Simulation summary

r2SCAN+rVV10 predicts that a Ga atom (in CH3Ga; bonded to C, and to 3 Ta of the surface) of reacted GaMe3 (split into CH3Ga (on Ta) and 2 × CH3 (on Ta)) on pristine Ta(110) (adsorption density 0.81 nm⁻²) (remark: other products may be lower) has a bond length Ga-C of 1.96 Å, a shortest bond length Ga-Ta (to the surface) of 2.67 Å, a longest bond length Ga-Ta (to the surface) of 2.81 Å and a height above the adsorbate-free surface's top heavy atom of 2.1 Å.

r2SCAN+rVV10 gives a Ga atom (in C2H6Ga; bonded to 2 C, and to Br of the surface) of reacted GaMe3 (split into C2H6BrGa (with Br from the slab, with no bond to the surface) and CH3 (on Si)) on Br–Si(100)(2×1) with one Si–Br bond per dimer atom (adsorption density 0.85 nm⁻²) (remark: other products may be lower) a bond length Ga-C of 1.94 Å, a bond length Ga-Br (to the surface) of 2.33 Å and a height above the adsorbate-free surface's top heavy atom of 2.8 Å.